Simulation summary

TiVO4 (010) surface (Imm2), 7.5-Å-thick slab by SOGGA → net magnetic moment 0.14 μB/atom
Pd5In6 (C2/m), neutral In vacancy (12-fold site), 33-atom simulation cell, Pd-rich chemical potentials by r2SCAN+D3(BJ)-ATM → formation energy 0.48 eV
HfTi2Cu4Si4 (Imm2) by SOGGA11 → theoretical band gap 0.00 eV
Hf3Si2 (100) surface (P4/mbm), 7.0-Å-thick slab by r²SCAN → mean distance to the nearest neighbour 2.605 Å, distance between the film's outermost nuclei 5.644 Å, shortest distance between two atoms 2.416 Å
Np2Ni2In (P4/mbm), (100) surface, 3.5 Å film by r²SCAN (remark: not the ground state) → work function 2.69 eV
Gd2SiO5 (P21/c), N substituting for O (site 2 of 5), 1 in 20 by GGA-PBEsol (remark: doubtful) → net spin moment of the cell 55 μB, largest spin moment on one atom 6.871 μB
Hf4CuZn3 (P4/mmm), neutral Hf vacancy (14-fold site), 32-atom supercell by r2SCAN+SOC → density of states within about 0.4 eV of the Fermi level 0.683 states/eV per atom
In2MnHfTiS6 (C2) by PBEsol+DMFT → largest lasting moment of a d shell in the paramagnet 4.682 μB, largest instantaneous moment of a d shell 4.716 μB
Cd4MnSe4Te (I-4), substitutional I impurity at the Te site, 1 of 4 replaced by HSE06+SOC → theoretical widest gap near the Fermi level 1.077 eV, largest spin moment on one atom 4.492 μB, largest orbital moment on one atom, in size 0.005 μB
PtPd9Bi2 (P4/mmm), neutral Bi vacancy, 24-atom cell by r²SCAN → mean outward shift of the defect site's first shell of neighbours -0.049 Å, largest shift of a host atom 0.136 Å
Ti12Al6CN5 (P-31m) by LDA (remark: doubtful: it includes the strain energy of another functional's geometry) → formation energy -1.41 eV/atom
SrMg2PtGa (100) surface (I4mm), 6.6-Å-thick slab by HSE (remark: doubtful) → density of states within about 0.2 eV of the Fermi level 0.448 states/eV per atom
In3GaAl4N8 (Cm), neutral N vacancy (site 8 of 8), 32-atom cell by GGA-PBEsol (remark: doubtful) → net spin moment of the cell 0.497 μB, largest spin moment on one atom 0.020 μB
CaAl2O4 (P21/m), V substituting for Ca, 1 in 4 by HSE → theoretical widest gap near the Fermi level 4.182 eV, theoretical gap between filled and empty levels 4.182 eV, net spin moment of the cell 3 μB, largest spin moment on one atom 2.468 μB
Sr2UCu2S5 (C2/m) by GGA-PBEsol → lattice constant a 12.89 Å, lattice constant b 3.902 Å, lattice constant c 9.166 Å, density 5.636 g/cm³, mean distance to the nearest neighbour 2.454 Å, β of the conventional cell 116.4 °
AuZn4Ga (110) surface (P4/mmm), 9.7-Å-thick slab by r2SCAN+SOC → surface energy 0.51 J/m2
mercury sulfide (P42/mnm) by HSE → theoretical widest gap near the Fermi level 0.498 eV, theoretical gap between filled and empty levels 0.498 eV; vs experimental value: HgS (red HgS, P3121): band gap 2.1 eV
Ca2Ni12P7 (P-6) by MS-B86bl → density of states within about 0.4 eV of the Fermi level 0.539 states/eV per atom
Ga10Al6PSe13S2 (P3m1), dopants far apart by r2SCAN+D3(BJ) (remark: doubtful: the run may have ended in a false, metastable or unconverged electronic or spin state) → net spin moment of the cell 0.444 μB, largest spin moment on one atom 0.086 μB
RbTlAu2I4 (010) surface (I222), 8.5-Å-thick slab by r²SCAN → ionization energy 5.94 eV
RbNaS (100) surface (P4/nmm), 4.7-Å-thick slab by HSE → surface energy 0.26 J/m2
TiIr2In (I4/mmm), neutral N interstitial defect, vs. pure elements, 32 atoms/cell by r²SCAN → formation energy 1.75 eV
ZrSc2Pt3Zn3 (Amm2) by r²SCAN → bulk modulus 136 GPa
Al6C3N2 (R-3m), substitutional Co impurity at the Al site (next to 3 C), 1 of 18 replaced by r²SCAN → substitution energy 2.83 eV
Ag2PdSnF8 (P-1), (110) surface, 3.7 Å film by HSEsol → ionization energy 7.88 eV
GaAl5As6 (C222) by GW (G0W0@HSE06) → theoretical widest gap near the Fermi level 1.917 eV, theoretical gap between filled and empty levels 1.917 eV
Pt3Au (P4/mmm), (110) surface, 3.9 Å film by vdW-DF3-opt1 → work function 5.93 eV
IrSn2 (Fm-3m), Co substituting for Sn, 1 in 16 by GGA-PBEsol → density of states within about 0.4 eV of the Fermi level 0.527 states/eV per atom, spin polarisation near the Fermi level -7.59 %, net spin moment of the cell 1.749 μB, largest spin moment on one atom 1.681 μB
W2SeTe3 (P-3m1), As substituting for Se, 1 in 8 by SOGGA (remark: doubtful: the moment doesn't fit the electron count, so bands are partly filled on this k-mesh) → net spin moment of the cell 0.659 μB, largest spin moment on one atom 0.084 μB
PdAuCu2Sn2 (Imma) by GGA-PBEsol → energy of mixing from PdCuSn and AuCuSn in the P4/nmm structure 3.782 meV/atom
CaPS3 (C2/m), 2D sheet, 2-layer by r2SCAN+D3(BJ) → cleavage energy 0.24 J/m2
HfTaSnSe6 (P3m1), substitutional Nb impurity at the Ta site, 1 of 4 replaced by PBEsol+DMFT → largest lasting moment of a d shell in the paramagnet 0.436 μB, largest instantaneous moment of a d shell 1.775 μB